Simulation summary

With DFT (PBE), we obtain for ilmenite LiNbO3 an energy per atom referenced to the R-3c structure of -11.01 meV atom⁻¹.